Crystal; Space group; System; Method; Result
Na2ZnPtO4; P2/m; -; strained cells' stresses (r2SCAN); longitudinal elastic constant cl (input to AMSET) 202 GPa
Co3Al4; R-3m; -; r2SCAN meta-GGA; "shear modulus G 93 GPa; Young's modulus E 227 GPa"
Na2Lu2B2TeO10(010) surface; P2_1/c; -; r2SCAN meta-GGA; E_surf 0.74 J/m2
ZnBeTe2(110) surface; I-42d; -; r2SCAN+rVV10; E_surf 0.50 J/m2
TiFeCoAl; F-43m; -; r2SCAN meta-GGA; volume per atom 11.9 Å^3/atom
Ti3Ge; P6_3/mmc; -; DFT (PBEsol); magnetic moment per atom 0.00 μB/atom
Y3As2Te; P-3m1; -; the Boltzmann equation for a metal (r2SCAN, scaled by Ziman's formula, with PBEsol's spin-orbit correction); phonon-limited resistivity at 77 K from the Ziman formula (r2SCAN, including any spin-orbit correction) 2.97 μΩ cm
SrZn2O3; Immm; -; PBE0; "optical dielectric constant 3.85; lowest optical phonon frequency at Γ 95 cm^-1; maximum zone-center phonon frequency with LO-TO splitting 658 cm^-1"
CrVO4-type TiPO4; -; gap: HSE06, wavelength: 193, thickness: 500; r2SCAN+U with independent particles and HSE06's gap, at long wavelengths; "long-wavelength refractive index (IPA) 1.81; zero-frequency birefringence at the independent-particle level 0.124"
Ba9Nb2O(CN2)N8; P-1; -; HSE06 hybrid DFT; calculated band-gap energy 2.77 eV
Hf3Ga3C; Fd-3m; (111) surface; r2SCAN meta-GGA; E_surf 1.46 J/m2
CuTh4Se3; I4/mmm; -; r2SCAN+rVV10; volume per atom 26.0 Å^3/atom
CaMg4Cd2; P4_2/mnm; -; r2SCAN meta-GGA; bulk elastic modulus 40 GPa
LiBeN; P21/c; -; r2SCAN meta-GGA; "theoretical density 1.97 g cm⁻³; energy relative to the most stable decomposition products -84 meV per atom; atomization energy per atom 4.39 eV/atom"
GaAl4Sb5; Imm2; -; HSEsol; volume per atom 28.7 Å^3/atom
α-ThSi2-type LaSi2; -; -; vdW-DF-cx; volume per atom 21.2 Å^3/atom
Ga4SnSe7; Pc; -; r2SCAN+rVV10; "κph,a (300 K, r2SCAN BTE) 0.88 W/m-K; κL along b at room temperature (r2SCAN, phonon BTE) 0.58 W/m-K; lattice thermal conductivity along the c axis at room temperature (BTE, r2SCAN) 0.70 W/m-K; κ-weighted median phonon MFP (r2SCAN, BTE, 300 K) 28.7 nm; direction-averaged phonon thermal conductivity of the isotopically pure crystal at room temperature from the Boltzmann transport equation with r2SCAN 0.72 W/m-K; proportion of heat-carrying phonon scattering due to four-phonon interactions in an r2SCAN BTE calculation at room temperature 19.5 %"
VFe14Al; Cmmm; -; r2SCAN meta-GGA; enthalpy of formation -0.08 eV/atom
CuGaGeS4; I-4; -; HSE06 hybrid DFT; "ω_max(Γ) in HSE06 without LO-TO splitting 394 cm^-1; maximum IR mode intensity calculated with HSE06 665 km/mol per formula unit; HSE06 total integrated infrared absorption intensity per unit volume 12.88 km/mol per Å³; HSE06 IR intensity ratio I_max/ΣI 36 %; wavenumber of the most intense infrared band calculated with HSE06 348 cm^-1"
ScAlO3; P6_3cm; -; r2SCAN meta-GGA; magnetic moment per atom 0.00 μB/atom
In11S16; P-4m2; -; r2SCAN+rVV10; "degree of current spin polarization (negative when minority-spin dominated) 0.00 %; root mean square Fermi velocity 5.15 10⁵ m/s; smallest principal plasma frequency 1.85 eV; resistivity–mean free path product 64.3 10⁻¹⁶ Ω m²; best-axis resistivity scaling figure of merit ρ0 × λ 60.9 10⁻¹⁶ Ω m²; ρλ along the worst axis 72.4 10⁻¹⁶ Ω m²"
tetragonal BiOI; P4/nmm; -; Boltzmann equation in r2SCAN+rVV10; "relative coherence contribution to the lattice thermal conductivity at room temperature (dispersion-corrected r2SCAN) 4.16 %; lattice thermal conductivity anisotropy κ_max/κ_min at room temperature (dispersion-corrected r2SCAN) 6.46; smallest principal value of the lattice thermal conductivity tensor at room temperature from r²SCAN with van der Waals interactions 0.57 W/m-K; average frequency-normalised phonon broadening at room temperature from r2SCAN including dispersion interactions 4.14 %; mean phonon thermal conductivity κph at room temperature from r2SCAN (van der Waals interactions included for layered and chain compounds) 2.65 W/m-K"
Zn3BeS4; R3m; -; MPB, on r2SCAN with the gap of HSE06; minimum pitch between two waveguides at 1550 nm 1912 nm
Sc4Ir2Pt; Fd-3m; -; r2SCAN meta-GGA; "theoretical density 9.35 g cm⁻³; energy relative to the most stable decomposition products 339 meV per atom; atomization energy per atom 5.89 eV/atom; total density of states (TDOS) at EF 0.81 per eV per atom"